We ran r2SCAN on Au1 Ga1 V1 (P4/nmm) (remark: With all its spins parallel, the crystal lies 29 meV per spin above this order in r2SCAN, which is far less than in the model. So its spins don't follow the model, and none of these values can be relied on) and found that its mean spins with what they induce (V) is 1.48 μB.
We ran r2SCAN on Ba1 Ni6 P2 (P4/mmm) and found that its formation energy is -0.46 eV/atom.
We ran r2SCAN+rVV10 on Ag1 Cl7 Cs2 (I4/mmm) and found that its mean electron effective mass is 0.52 m_e.
When Na2PaS3 (C2/m) is calculated with r2SCAN shifted to the HSE06 gap, the calculated onset above band gap is 0.00 eV, the onset of direct absorption at 10 per μm is 4.73 eV, the direct absorption at 589 nm is 0.00 per μm and the efficiency of an ideal solar cell 0.5 μm thick by direct absorption is 13.3 %.
We ran r2SCAN on uranyl pyrovanadate (P2$_{1}$/c) and found that its distance to the next valence band is 0.00 eV.
When O12 P2 Se1 Zr2 (Cc) is calculated with r2SCAN, the electrons per atom (filled shells, Zr 4d) is 1.7, the band centre from the valence band top (filled shells, Zr 4d) is -3.97 eV, the electrons per atom (filled shells, P 3p) is 1.0, the band centre from the valence band top (filled shells, P 3p) is -4.88 eV, the electrons per atom (filled shells, Se 4p) is 1.3 and the band centre from the valence band top (filled shells, Se 4p) is -6.50 eV.
We ran r2SCAN on B1 Sc2 Sn1 Y1 (P4/mmm) and found that its mean Bader charge (Y) is 1.59 e, its mean Bader charge (Sc) is 1.51 e, its mean Bader charge (Sn) is -2.12 e and its mean Bader charge (B) is -2.49 e.
We ran r2SCAN on Al1 Cu1 Ni1 (P6$_{3}$/mmc) and found that its colour CIELAB (L*) is 75, its colour CIELAB (a*) is -3, its colour CIELAB (b*) is 0.00 and its colour CIELAB (C*) is 3.